Simulation summary

* SiO2(101) (α-cristobalite) terminated by 2.4 OH and 2.4 trimethylsilyloxy groups per nm², band of the antisymmetric deformation of CH3 bonded to Si (6 modes per cell) at the reacting site after the step O-H* + HfCl4 → O-HfCl3* + HCl, cell area 1.6 nm²: r²SCAN+rVV10 (remark: such values missed their lab check in r2SCAN+rVV10; one of several forms of this termination; the product may have lower forms) harmonic wavenumber (intensity-weighted mean) 1442 cm-1, harmonic wavenumber with D in place of H 1041 cm-1
* hexagonal gallium nitride, F incorporated on the N sublattice paired with Mn incorporated on the Ga sublattice (F(N)–Mn(Ga)), charge -1, spin 5/2, about C1 symmetry, nucleus: Mn with 3 N at 2.04 to 2.09 Å and 1 F at 2.09 Å, part of the defect and with the most spin: r²SCAN on HSE06 geometries net spin on the atom (in its Voronoi cell) 4.470 electrons
* amorphous InZnO_x (In/Zn = 2/1), O atom (neighbours Zn at 1.90 Å (which has 4 O), In at 2.18 Å (5 O), In at 2.22 Å (6 O), In at 2.40 Å (6 O)), quenched sample no. 7, free of defects, convolved with a 1 eV broadening function, energies calibrated on the observed peak of ZnO: r²SCAN with a full core hole (remark: not checked against measurements; a learned potential made the glass) peak cross-section of the O K-edge absorption (1st of 4 peaks) 1.02 Mb, peak cross-section of the O K-edge absorption (2nd of 4 peaks) 0.83 Mb, peak cross-section of the O K-edge absorption (3rd of 4 peaks) 0.82 Mb, peak cross-section of the O K-edge absorption (4th of 4 peaks) 0.36 Mb
* beta-gallium oxide (No. 12), Rh incorporated on the Ga sublattice (Rh(Ga)), charge +1, spin 1/2, on the Ga site with 6 O at a mean 2.00 Å, about Cs symmetry, nucleus: O with 3 Ga at 1.90 to 2.13 Å and 1 Rh at 1.98 Å, 1.98 Å from the atom with the most spin: PBEsol on HSE06 geometries isotropic ¹⁷O hyperfine coupling a -1.28 MHz, axial ¹⁷O hyperfine coupling b (A∥ = a + 2b) -4.68 MHz, net spin on the atom (in its Voronoi cell) 0.025 electrons
* 5-layer WS2 stack with AbA BaB AcA CaC AcA stacking, bottom-up stacking notation, uppercase anions: rev-vdW-DF2 (remark: not checked against measurements; this method probably binds layers somewhat too strongly) interlayer binding energy (per interface) 22.79 meV/Å²
* F-covered Si0.5Ge0.5(100) surface (2×1, 1 F on each dimer atom), etch step (*Ge)(*Si)(*SiF)GeF + HF(g) → (*Si)(*SiF)GeF2 + *GeH (HF breaking the Ge-Ge back bond), initial d(Ge–F) = 1.75 Å, d(Ge–Si) = 2.40 and 2.47 Å, d(Ge–Ge) = 2.43 Å at the reacting Ge, cleaved bond 2.43 Å, cell area 1.22 nm²: HSE06-D3(BJ)//r²SCAN+rVV10 with a ωB97M-V cluster correction (remark: r2SCAN+rVV10 missed its lab check on barriers; one random arrangement of the alloy) activation barrier (from the adsorbed state) 1.96 eV, transition-state energy (relative to the separated reactants) 1.47 eV, reverse barrier 1.17 eV
* H3O⁺-assisted HF scission of the B–N bond in B(NH2)2–NHB(NH2)2 in water (boron nitride cluster model), 3 additional explicit water molecules, 1 M preassociated etchant, associative pathway: PBE0-D3(BJ)/SMD//B3LYP-D4 (remark: this method missed its lab check) Gibbs energy of the fourth intermediate relative to the separated reactants (adduct, 25 °C) -80.5 kJ/mol, Gibbs energy of the fifth transition state relative to the separated reactants (B-N breaks, 25 °C) -24.6 kJ/mol, Gibbs energy of the product complex relative to the separated reactants (25 °C) -137.5 kJ/mol
* Ga in place of one Ru atom 4.4 Å below the Ru(10-11) surface: rev-vdW-DF2 (remark: this method missed its lab check on pure metals) substitution energy (Ga taken from gaseous GaH3 minus 3/2 H2, Ru returned to solid Ru) -1.50 eV
* initially clean W(110) with 7.1 F atoms added per nm², recoil ejection of WF from the surface, recoil of 11.99 eV along the outward normal given to the entire WF group with the ligands it shares with neighbours, 10 W–W, 1 W–F and 1 F–W surface bonds, W 1.55 Å beneath the top atom, cell area 0.85 nm², 0 K, one trajectory: r²SCAN molecular dynamics kinetic energy of the WF along the normal (at 16.02 fs) 10.56 eV, kinetic energy of the WF along the normal (at 33.33 fs) 8.23 eV, kinetic energy of the WF along the normal (at 51.21 fs) 6.44 eV, kinetic energy of the WF along the normal (at 74.23 fs) 4.56 eV, kinetic energy of the WF along the normal (at 100.27 fs) 2.95 eV, kinetic energy of the WF along the normal (at 134.67 fs) 1.67 eV
* β-Si3N4(0001) with 6.0 NH2 and 6.0 NH per nm², band of the bend of NH bonded to two Si (mixed with the rock of NH2 bonded to Si; the lower in wavenumber of 2 such; one mode per cell) at the reacting site before the step N-MoF5* + N2H4 → N-MoF4(NHNH2)* + HF (earlier: MoF6 binds at N-H and loses F as HF; one surface proton had also moved), 1.5 nm² cell: r²SCAN+rVV10 (remark: not checked against measurements) infrared intensity (per cell, field normal to the surface) 0.2 km/mol
* Si-terminated C49-TiSi2(021) (axes a < c < b) under thermal ALD of TiSi2 with Ti(CH3)Cl3, SiCl4 and H2 pulses in that sequence, doses: 10 Pa for 2 s then 100 Pa for 10 s then 100 Pa for 10 s, with 5 s purges: a mean-field microkinetic model on RPBE//rev-vdW-DF2 (worse than guessing on published processes) (remark: this model missed its lab check; the model has no sink for the precursor's carbon, so any that stays limits growth; no growth of TiSi2; that may be false, as this functional puts deposition too far uphill) net Si growth per cycle (100 °C) 0.00 atoms/nm², net Ti growth per cycle (100 °C) 0.00 atoms/nm², net Si growth per cycle (200 °C) 0.00 atoms/nm², net Ti growth per cycle (200 °C) 0.00 atoms/nm², net Si growth per cycle (300 °C) 0.00 atoms/nm², net Ti growth per cycle (300 °C) 0.00 atoms/nm²
* first intermediate in the aqueous cleavage of the Ge-Ge bond of Ge(OGeH3)(GeH3)2-GeH3 (a cluster model of germanium under its native oxide) by water, 3 further explicit waters, in pure water, associative path; at this point: adduct: ωB97M-V/SMD//B3LYP-D4 Ge-Ge Wiberg bond order (bond to the leaving group) 0.76, intrinsic atomic orbital charge on the central Ge 0.61 e, intrinsic atomic orbital charge on the leaving Ge 0.04 e
* a shorted capacitor of polar (Pca21) Hf0.5Zr0.5O2 (111) between Ru(0001) electrodes, 6 cation planes thick, ordered alloy, hcp Ru strained to fit the film, abrupt single-domain model, polarization counted from cubic fluorite, with Zr in place of all the outermost cations at its top interface, polarized toward the top interface: LDA on r²SCAN+rVV10 geometries (remark: not checked against measurements) shift of the top interface's electron barrier from the stoichiometric interface's 0.07 eV
* amorphous GaZnO_x (Ga/Zn = 2/1), O atom (bonded to 3 Ga; 3.51 Å from the defect) at an O vacancy (charge 0; the missing O was bonded to 3 Ga; nearest metals Ga at 1.4 Å, Ga at 2.2 Å, Ga at 2.8 Å, Zn at 3.3 Å and Ga at 3.3 Å): r²SCAN (remark: not checked against measurements; a learned potential made the glass; with the core hole its sign may differ) initial-state O 1s binding-energy shift (relative to its element's mean in the defect-free film) 0.65 eV, initial-state O 1s binding-energy shift (relative to the same atom without the defect) 0.00 eV
* O vacancy with 2 H atoms added near the interface between Al2O3 and cation-terminated In0.5Ga0.5As(001), 0.1 Å into the In0.5Ga0.5As from interface 1, its upper cation-terminated (001) face against Al2O3: TASK (remark: one site in one model; one charge is only metastable; the passivant doesn't stay bonded at the defect; the same calculation in HSE06 missed its lab check) transition level above valence band of In0.5Ga0.5As (+4/+2) -1.23 eV, transition level above valence band of In0.5Ga0.5As (+3/+2) -2.56 eV
* rutile SnO2(110) fluorinated to a coverage of 9.3 F atoms/nm², reaction Sn(HCOO)3* + F* + HCOOH(g) → Sn(HCOO)4* + HF(g) at a top Sn atom (originally bonded to 5 O and 1 F), 1.29 nm² surface cell: rev-vdW-DF2//r²SCAN+rVV10 (remark: not checked against measurements; a state may be metastable; sensitive to the slab's thickness) reaction energy of the ligand's uptake 1.27 eV